First-principles data

Task: estimate the DFT-r2SCAN result for a Si dangling bond with two Ge back bonds and one Si back bond near the interface between a HfO₂/SiO₂ stack and Si₀.₇₅Ge₀.₂₅(001) strained to the Si lattice constant (0.6 Å into the Si0.75Ge0.25 from interface 4, the lower (001) face of Si0.75Ge0.25 against SiO2, total charge 0, reaction: Si-F + H2O → Si-OH + HF) (remark: one path at one site in one model; only H's modes are counted, with one too many at the saddle; not checked against measurements).
Answer: zero-point energy of the transition state minus that of the reactant state, with hydrogen -0.085 eV, forward-barrier shift from zero-point motion with deuterium -0.060 eV, zero-point energy correction to the reverse barrier for hydrogen -0.062 eV, ZPE correction to the reverse activation energy (D) -0.044 eV, ΔE_ZPE (reaction, H) -0.023 eV and change in reaction energy due to zero-point energy, deuterated -0.016 eV